Simulation summary

Compound & Symmetry & Case & Theory & Result \\
\hline
MnFeCo2Ni4 & Pmm2 & uniaxial [001] strain of +1%, laterally clamped & DFT-PBEsol & mean distance to the nearest neighbour 2.457 Å; shortest distance from Co to its first shell of neighbours 2.454 Å; longest distance from Co to its first shell of neighbours 2.498 Å \\
lithium sulfide & Fm-3m & keeping the Li2Se lattice & DFT-PBEsol & mean distance to the nearest neighbour 2.575 Å; mean distance from the S site to its 8 nearest neighbours 2.575 Å \\